We ran rev-vdW-DF2//r2SCAN+rVV10 on the reaction MoO2Cl2 → MoO2Cl* + Cl* at a full inhibitor layer of (dimethylamino)trimethylsilane (bound by SiMe3(NMe2) → SiC3H9* + C2H6N*; 1.3 per nm²), less one molecule per cell, on pristine C54-TiSi2(001) (cell footprint 1.57 nm²) (remark: not checked against measurements; its electronic state is in doubt; the slab has a lower form) and found that its reaction energy (from the separated reactants to the adsorbed products) is -4.77 eV.
We ran PBEsol at r2SCAN's lattice on an arsenic-site vacancy next to hydrogen at an interstitial site in AlAs (charge -2, Cs symmetry, local vibrational mode: the highest of 4, mainly a stretch of Al-H) (remark: rough, as the stretch pulls hard on its neighbours) and found that its harmonic wavenumber (64-site cell, one k-point) is 1804 cm-1.
When the reaction CCN* → CN* + C* on Si-terminated tetragonal MoSi2(112) is calculated with RPBE//rev-vdW-DF2 (remark: not checked against measurements; the surface itself rearranges), the reaction energy (each species adsorbed separately) is 0.81 eV.
When the loss of Cl⁻ from TiCl4(NH3) on gas-phase electron attachment to leave neutral TiCl3(NH3) is calculated with B2GP-PLYP-D3(BJ)//ωB97X-D3(BJ) (remark: not checked against measurements), the thermochemical threshold energy at 0 K is -0.12 eV.
When NH_ads on rhodium (111) is calculated with optB88-vdW//rev-vdW-DF2 (remark: the same calculation in rev-vdW-DF2 missed its lab check), the formation energy (against NH3(g) and H2(g)) is -0.24 eV.
When the etch step HCl(g) → Cl (on 1 Ti) + H (on 1 O) (HCl splitting its H-Cl bond, starting over Ti and O) on tetragonal SrTiO3(001) (clean, TiO2-terminated) (simulation cell with a 1.21 nm² cross-section parallel to the surface) is calculated with r2SCAN+rVV10 (remark: not checked against measurements; no saddle was found), the activation barrier (from the start of the path) is 0.00 eV.
We ran DFT (PBEsol) on Mg,Ta-codoped polar orthorhombic ZrO2 (Pca2₁) with 3.12% Mg and 6.25% Ta on the cation sites (0 GPa, Zr29Ta2MgO64 quasirandom supercell, single configuration, single domain, 1-axis on the long axis, 3-axis on the polarization vector as defined from cubic fluorite) (remark: not checked against measurements) and found that its elastic constant C11 is 354 GPa, its elastic constant C22 is 370 GPa, its elastic constant C33 is 360 GPa, its elastic constant C23 is 122 GPa, its elastic constant C13 is 106 GPa and its elastic constant C12 is 139 GPa.
We ran LAK on r2SCAN geometries on P-doped SiGe (F-43m, 3.7×10²⁰ cm⁻³, 1.56% of Ge sites substituted) (chemically ordered alloy, periodic neutral impurities, r2SCAN lattice of the undoped host, spin-orbit coupling neglected) (remark: the same calculation in HSE06 missed its lab check) and found that its calculated change in the band gap on doping (between the host-like band edges) is -0.020 eV.
We ran r2SCAN meta-GGA on an O atom (bonded to 1 In and 3 Zn at 1.94 to 2.16 Å) in a-InGaZnO4 model prepared by cooling at 270 K/ps (pristine, quenched model 8) (remark: such values missed their lab check; a learned potential made the glass) and found that its quadrupole coupling C_Q of ¹⁷O is 3.32 MHz and its field-gradient asymmetry η is 0.45.
When SrAu5 [P6/mmm] ((10-10) top surface, current in that plane and perpendicular to [0001], single crystal with fully diffuse surfaces) is calculated with r2SCAN + a Boltzmann size-effect model (remark: not checked against measurements; its bulk resistivity comes from a calculation that missed its lab check), the square-wire resistivity at 295 K (5 nm wide) is 54.1 μΩ cm, the square-wire resistivity at 295 K (10 nm wide) is 38.8 μΩ cm and the square-wire resistivity at 295 K (20 nm wide) is 30.7 μΩ cm.
We ran r2SCAN-D4//ωB97X-D3(BJ) on the gas-phase ion-pair formation e⁻ + SiEt2Cl2 → SiEtCl2⁻ + C2H5⁺ + e⁻ (remark: not checked against measurements) and found that its thermochemical threshold energy at 0 K is 9.76 eV.
We ran ωB97M-V//ωB97X-D3(BJ) on the addition channel of the gas-phase MoOCl4 + BCl3 reaction leading to Mo(BCl2O)Cl5 and found that its Eckart tunneling factor at the highest transition state (100 °C) is 1, its Eckart tunneling factor at the highest transition state (200 °C) is 1, its Eckart tunneling factor at the highest transition state (300 °C) is 1 and its Eckart tunneling factor at the highest transition state (400 °C) is 1.
When Al on Si's site next to Au on Si's site in diamond cubic Si [Fd-3m] (charge +1, spin 1/2, about Cs symmetry) is calculated with PBEsol on HSE06 geometries, the net spin on all the Al atoms is 0.02 electrons, the net spin on all the Au atoms is 0.11 electrons and the net spin on all the Si atoms is 0.87 electrons.
We ran LAK on r2SCAN geometries on a Zn atom (neighbours O at 1.88, 1.89 and 1.97 Å; nearest metal Zn at 2.95 Å; 2.38 Å from the defect) at an O vacancy (charge +2; the missing O was bonded to 1 In and 3 Zn; nearest metals In at 2.0 Å, Zn at 2.4 Å, Zn at 2.4 Å, Zn at 2.5 Å and Zn at 3.1 Å) in amorphous oxide with a metal composition of In:Ga:Zn = 1:1:4 (remark: such values missed their lab check; a learned potential made the glass) and found that its quadrupole coupling C_Q of ⁶⁷Zn is 48.8 MHz and its field-gradient asymmetry η is 0.58.
When the aqueous-phase oxidation of Si(GeH3)(OH)2-GeH3 (a cluster representing SiGe) at the Si-Ge bond by the ClO⁻ ion (3 more waters included explicitly, 1 mol dm⁻³ etchant, oxidation proceeds stepwise) is calculated with LC-ωPBE-D3(BJ)/SMD//B3LYP-D4 (remark: this method missed its lab check; the change with temperature is unreliable; ωB97M-V's barriers for Ge and SiGe are far above those from measured etch rates), the log10 of the Eyring rate per bond in s⁻¹ (80 °C, 1 mol/L of etchant) is 2.4.
We ran PBEsol on r2SCAN+rVV10 geometries on a substrate-free HfO2 film with a thickness of 8 cation layers, cut parallel to the (011) plane of the polar Pca21 crystal (polar axis ∥ c, surface O-to-Cl exchange (2 Cl per O) at a coverage of 1 exchanged O per 37 Å² on each face) (remark: not checked against measurements; includes the effect of the field from its faces' net charge; it may have no barrier to the lower form; rough, as the bare film leaves this phase; only metastable) and found that its energy change from the bare film (per O replaced by 2 Cl, taking up HCl and giving off H2O, negative if favorable) is -1.300 eV.